Computed values

LDA+U+SOC predicts that a Fe substitutional on Ga in wurtzite GaP in P6$_{3}$mc (1 of 18 replaced) has a net spin magnetic moment per cell of 4.979 μB, a largest atomic spin magnetic moment of 3.634 μB and a largest orbital moment magnitude on any atom of 0.086 μB.
optB86b-vdW+U predicts that an Er substitutional on Bi in tetragonal zircon BiVO$_{4}$ (1 of 6 replaced) has a net spin magnetic moment per cell of 3.001 μB and a largest atomic spin magnetic moment of 2.959 μB.
HLE17 gives Al substituting for Mg in MgZrO3 in R-3 (1 in 8) a net spin magnetic moment per cell of 0.995 μB and a largest atomic spin magnetic moment of 0.321 μB.
TASK gives a Re substitutional on Ge in Ge$_{2}$As$_{2}$Te$_{5}$ in P-3m1 (25% Re-doped) (remark: doubtful: the moment doesn't fit the electron count, so bands are partly filled on this k-mesh) a net spin magnetic moment per cell of 1.214 μB and a largest atomic spin magnetic moment of 1.813 μB.